Calculated properties

Q: What does rev-vdW-DF2 give for an ordered monolayer of the alcohol C18H38O (R-OH → RO* + H*, R = octadecyl, H* on a surface anion) on bare GaN(10-10) (4.06 molecules per nm², 2 per cell) (remark: not checked against measurements)?
A: The per-molecule reaction energy ΔE_r (from the uncoated surface and gaseous reactant, ΔE_r < 0 favorable) is -3.90 eV and the area-normalised energy of reaction between the uncoated substrate and the vapour (negative when exothermic) is -15.8 eV/nm².

Q: What does rev-vdW-DF2 give for an ordered monolayer of the sulfonic acid C8H18O3S (R-SO3H → RSO3* + ½ H2, R = octyl) on uncoated NiAl(110) substrate (surface density 3.46 molecules per nm², 2 in each cell) (remark: not checked against measurements)?
A: The per-molecule reaction energy ΔE_r (from the uncoated surface and gaseous reactant, ΔE_r < 0 favorable) is -2.43 eV, the area-normalised energy of reaction between the uncoated substrate and the vapour (negative when exothermic) is -8.4 eV/nm² and the substrate work function before coating is 4.91 eV.

Q: What does optB88-vdW on rev-vdW-DF2 geometries give for an ordered monolayer of the carboxylic acid C11H5F17O2 (R-COOH → RCOO* + ½ H2, R = 1H,1H,2H,2H-perfluorodecyl) on bare (111)-oriented nickel surface (surface density 3.21 molecules per nm², 1 in each cell) (remark: not checked against measurements)?
A: The per-molecule reaction energy ΔE_r (from the uncoated surface and gaseous reactant, ΔE_r < 0 favorable) is -2.08 eV.

Q: What does r2SCAN+rVV10 on rev-vdW-DF2 geometries give for an ordered monolayer of the sulfonic acid C6H6O3S (R-SO3H → RSO3* + H*, R = phenyl, H* on a surface anion) on bare RuO2(110) (2.55 molecules per nm², 1 per cell) (remark: not checked against measurements; r2SCAN+rVV10's magnetism here may be an artefact; without spin, though the layer may be magnetic)?
A: The per-molecule reaction energy ΔE_r (from the uncoated surface and gaseous reactant, ΔE_r < 0 favorable) is -3.67 eV.